Task: estimate the r2SCAN+rVV10 result for NiAl(110) on NaCl(001) (rock salt structure).
Answer: separation between the metal and substrate slabs 3.42 Å

Q: What does r2SCAN+rVV10 give for Ir(110)/GeSe monolayer (remark: the sheet didn't stay whole)?
A: The sheet-to-surface distance is 1.098 Å and the vacuum level shift on adding the 2D layer is -0.307 eV.

Q: What does r2SCAN+rVV10 give for Bi(01-12)/MoTe2 monolayer?
A: The sheet-to-surface distance is 3.542 Å.

Task: estimate the r2SCAN+rVV10 result for Al(111) bonded to matlockite-type LaOBr(001).
Answer: separation between the metal and substrate slabs 3.53 Å

Q: What does r2SCAN+rVV10 give for Ca(111) on Zr-ended ZrB2(0001) (aluminium diboride structure)?
A: The separation between the metal and substrate slabs is 3.05 Å.

Task: estimate the r2SCAN+rVV10 result for In(101) bonded to Sr-terminated cubic perovskite-type SrMoO3(001).
Answer: separation between the metal and substrate slabs 3.14 Å

Q: What does r2SCAN+rVV10 give for Sn(100) bonded to rutile-type MgF2(100)?
A: The separation between the metal and substrate slabs is 3.01 Å.

Q: What does r2SCAN+rVV10 give for Mo(110) bonded to K-terminated cubic perovskite-type KMgF3(001)?
A: The separation between the metal and substrate slabs is 3.25 Å.